DFT results

The reaction N-H* + B(NMe2)3 → N-B(NMe2)2* + HNMe2 (first ligand exchange) on β-Si3N4(0001) with 6.0 NH2 and 6.0 NH per nm² (1.50 nm² cell) was studied in transition-state theory on HSE06-D3(BJ)//r2SCAN+rVV10 (remark: r2SCAN+rVV10 missed its lab check on barriers), where its log10 of the rate constant of crossing the barrier in s⁻¹ (from the adsorbed state, 100 °C) equals -15.0, its log10 of the rate constant of crossing the barrier in s⁻¹ (from the adsorbed state, 200 °C) equals -9.3, its log10 of the rate constant of crossing the barrier in s⁻¹ (from the adsorbed state, 300 °C) equals -5.5 and its log10 of the rate constant of crossing the barrier in s⁻¹ (from the adsorbed state, 400 °C) equals -2.9.
Within LAK on r2SCAN geometries, an O atom (bonded to 1 In and 3 Zn at 1.97 to 2.10 Å) in amorphous In-Ga-Zn oxide (In:Ga:Zn = 5:1:6) (defect-free, quenched sample 5) (remark: such values missed their lab check; a learned potential made the glass) is found to have a quadrupole coupling C_Q of ¹⁷O of -2.69 MHz.